We ran r2SCAN+SOC on Re substituting for Mo (6-fold site) in Mo3C2Si (space group P63/mmc) (1 in 24) and found that its average DOS within approximately ±0.4 eV of the Fermi level is 0.660 states/eV per atom.
We ran PET-OMAD-S (machine-learned potential) on a phosphorus-on-germanium substitution (site 2 of 3) in Ge3Si7Sn2 (space group No. 6) (1 in every 6 substituted) and found that its ΔE_sub is 0.34 eV.
We ran HISS on a sheet of HfZrSe3Te (space group C2/m) (3 layers) and found that its calculated direct gap Eg,dir is 0.763 eV.
We ran revTPSS on a neutral arsenic interstitial in AsIrZr (space group No. 44) (24-atom cell, μi = μi(pure element)) (remark: doubtful: it includes the strain energy of another functional's geometry) and found that its formation energy is 2.19 eV.
When MnO4Ti (space group No. 13) is calculated with LDA+U+SOC (remark: not the ground state), the magnetic moment per atom is 0.50 μ_B/atom.
When Ti3MoCo2Cu2 (space group P4mm) is calculated with DFT (PBEsol), the average DOS within approximately ±0.4 eV of the Fermi level is 0.774 states/eV per atom.
When a (11-20)-oriented InNi2Y surface (space group No. 166) (film thickness 4.4 Å) is calculated with PBEsol+DMFT, the highest long-lived on-site d-electron moment in the paramagnetic (PM) phase is 0.069 μ_B, the maximum equal-time d-shell moment is 0.979 μ_B and the ratio of the quasiparticle effective mass to the band mass is 1.248.
When a sheet of Hf2VTe6 (space group C2/m) (2 layers) is calculated with DFT (r2SCAN), the calculated Eg is 0.00 eV.
We ran DFT (PBEsol) on CdO3Pb (space group No. 148) and found that its volume is 13.9 Å³ per atom.
We ran DFT (PBEsol) on MnTaV (space group No. 74) (remark: doubtful: the cells may be in different spin or electronic states, so their differences needn't come from the stated change) and found that its average DOS within approximately ±0.4 eV of the Fermi level is 1.077 states/eV per atom.
We ran DFT (r2SCAN) on the neutral magnesium vacancy in AgMg2Y3 (space group No. 123) (24 atoms/cell) and found that its average DOS within approximately ±0.4 eV of the Fermi level is 0.939 states/eV per atom.
We ran SevenNet-0 (machine-learned potential) on BiLaO4 (space group No. 88) and found that its volume is 15.4 Å³ per atom.
When AuGa2La (space group No. 63) is calculated with PET-OMat-S (machine-learned potential), the volume is 21.4 Å³ per atom.
We ran HISS on a (010)-oriented Cu2GeHgS3Se surface (space group No. 8) (film thickness 3.9 Å) and found that its calculated Eg is 2.66 eV.
When the (110) surface of Hf2ZnIn (space group P4/mmm) (4.3 Å film) is calculated with hybrid DFT (HSE06), the calculated Eg is 0.00 eV.
We ran HSEsol on InKS (space group No. 63) and found that its calculated HOMO-LUMO energy gap ΔEHL is 0.172 eV.